DFT results

a free-standing (001) film of 2 cation layers cut from polar orthorhombic (Pca21) ZrO2, polar axis c, 1×2 cell, with 1 × (O²⁻ added on the positive face and O²⁻ taken off on the negative face) per 53 Å² cell, faces named by its polarization as cut by r2SCAN+rVV10 (remark: not checked against measurements; the film left that phase as it relaxed, and what it became depends on the search; the k-mesh can miss a band edge) → ionization energy at the positive polar face 8.18 eV, E$_{vac}$ − E$_{VBM}$ at the negative polar surface 8.18 eV, E$_{vac}$ − E$_{CBM}$ at the positive polar face 3.94 eV, E$_{vac}$ − E$_{CBM}$ at the negative polar face 3.94 eV
unsupported 6-cation-layer Hf$_{0.5}$Zr$_{0.5}$O$_{2}$ (100) slab cleaved from the antipolar Pbca phase, indexed on a 10.0 × 5.2 × 5.1 Å cell, Hf and Zr in alternate planes, with 1 HF taken up on each face per 27 Å² cell by HSE06 on r2SCAN+rVV10 geometries (remark: not checked against measurements; sensitive to the arrangement of H; the k-mesh can miss a band edge) → two-surface average ionization energy (IE) 8.91 eV, EA (average of both surfaces) 3.27 eV, calculated band gap E$_{g}$ (counting any surface states) 5.63 eV